With scalar-relativistic ωB97M-V, we obtain for an isolated pair of neutral Co and Pt atoms (lowest electronic state found, head-on collision, by centre-of-mass energy) (remark: not checked against measurements; lacks spin-orbit coupling, which matters here) a distance of closest approach (at 1 eV) of 1.783 Å, a distance of closest approach (at 3 eV) of 1.697 Å, a distance of closest approach (at 10 eV) of 1.531 Å, a distance of closest approach (at 30 eV) of 1.326 Å and a distance of closest approach (at 100 eV) of 1.080 Å.
Calculations on a Si dopant on a Zr site (Si$_{Zr}$) in ferroelectric orthorhombic ZrO$_{2}$ with DFT (r2SCAN) (remark: this charge state isn't settled) yield a distance from the Si atom to its nearest neighbour, O (charge +4) of 1.71 Å, a displacement of the Si atom from the lattice site (charge +4) of 0.71 Å, a distance from the Si atom to its nearest neighbour, O (charge +2) of 1.68 Å and a displacement of the Si atom from the lattice site (charge +2) of 0.24 Å.
With scalar-relativistic MP2, we obtain for the Fe–Sb pair (neutral atoms, isolated) (lowest electronic state found, relative to the separate atoms) (remark: not checked against measurements) an interaction energy (0.7 Å apart) of 634.7 eV, an interaction energy (0.8 Å apart) of 392.3 eV, an interaction energy (0.9 Å apart) of 252.1 eV, an interaction energy (1 Å apart) of 162.1 eV, an interaction energy (1.1 Å apart) of 103.6 eV and an interaction energy (1.3 Å apart) of 39.96 eV.
Calculations on the removal of one surface atom as InF3(g) on previously bare (111) facet of bixbyite-phase In$_{2}$O$_{3}$ on which O atoms at an areal density of 10.1 nm⁻² have each been replaced with 2 F (1.78 nm² cell) with HSE06//r²SCAN+rVV10 (remark: not checked against measurements; a rebuilt layer, which a real surface needn't reach; an upper bound) yield a removal energy (at the easiest site found, with any ligands taken from the surface) of 2.41 eV.
With DFT (PBEsol), we obtain for zinc blende Ga0.75Sc0.25N with La on 12.5% of the cation sites (stress-free, one quasi-random Ga30Sc12La6N48 cell) (remark: not checked against measurements) a lattice constant a of 4.706 Å.
Calculations on the gas-phase reaction TiCp(NMe2)3 + SiH4 → TiCpH(NMe2)2 + SiH3(NMe2) with r²SCAN-D4//PBE0-D3(BJ) (remark: not checked against measurements; a lower saddle may have been missed) yield an activation enthalpy at 298 K (one step, from separated reactants) of 81.2 kJ/mol.
Calculations on the reaction RuO4 → RuO3* + O* on Cu2O(100) with 5.6 bridging OH per nm² (a model of copper's native oxide) (1.43 nm² cell) with optB88-vdW//r²SCAN+rVV10 (remark: r2SCAN+rVV10 missed its lab check on barriers; a lower path may exist; a spin crossing wasn't calculated; a structure isn't fully relaxed; its electronic state is in doubt) yield a transition-state energy (relative to the separated reactants) of -0.55 eV.
Calculations on gaseous n-C3F7OCH3⁺ (doublet, in loosely held pieces, cation of: heptafluoropropyl methyl ether) with ωB97X-D3(BJ) yield a zero-point energy of 2.193 eV.
Calculations on the reaction CH2CHCCH* → CHCHCCH* + H* on Mo(110) with harmonic transition-state theory on optB88-vdW//rev-vdW-DF2 (remark: the same calculation in rev-vdW-DF2 missed its lab check on barriers) yield a log10 of the forward rate constant in s⁻¹ (200 °C) of 8.7, a log10 of the forward rate constant in s⁻¹ (300 °C) of 9.6, a log10 of the forward rate constant in s⁻¹ (400 °C) of 10.1, a log10 of the backward rate constant in s⁻¹ (300 °C, per site at unit coverages) of 5.7 and a log10 of the reaction probability per collision from the gas (300 °C) of 0.0.
Calculations on aqueous [NiF3(OH)(H2O)2]²⁻ (distorted octahedral, triplet) with ωB97M-V/SMD//B3LYP-D4 with no outer waters (remark: a species may have a lower form) yield an intrinsic atomic orbital charge on Ni of 1.42 e, a mean intrinsic atomic orbital charge per F ligand of -0.85 e, an intrinsic atomic orbital charge on the hydroxide ligand of -0.75 e, a mean intrinsic atomic orbital charge per water ligand of -0.06 e, an intrinsic atomic orbital charge on the most positive H of 0.405 e and a spin population on Ni of 1.79.
Calculations on a complex of a substitutional Sn impurity and interstitial F (Sn$_{Si}$–F$_{i}$) in diamond cubic Si (charge -1) with DFT (r2SCAN) (remark: such values missed their lab check; one k-point can split like atoms by about 0.3 eV; the frozen core may make Si's shifts 10 to 20% too large) yield an initial-state Si 2p binding-energy shift from the perfect crystal (mean over 2 atoms 6.0 Å from the defect's centre) of -0.38 eV.
Calculations on interstitial Cl (Cl$_{i}$) in 2H-AlN (charge +1, no free-carrier scattering, 1e20 defects/cm³, averaged over directions) with r²SCAN + T-matrix and Boltzmann transport (remark: this method missed its lab check on dopants that give free carriers; the defect's scattering is probably a little low) yield a reduction of the lattice thermal conductivity at 300 K of 60 % and an added thermal resistivity at 300 K of 4.4 m K/kW.